Computed values

When hexagonal AlTi<sub>6</sub>As<sub>2</sub> (P-62m) is calculated with DFT (r2SCAN), the width of the photon-energy range with hyperbolic dispersion is 0.00 eV and the mean imaginary part of the interband dielectric function from 800 to 2500 nm is 40.
We ran DFT (r2SCAN) on orthorhombic Al<sub>4</sub>PdIrBa<sub>2</sub> (Amm2) and found that its width of the photon-energy range with hyperbolic dispersion is 0.00 eV and its mean imaginary part of the interband dielectric function from 800 to 2500 nm is 33.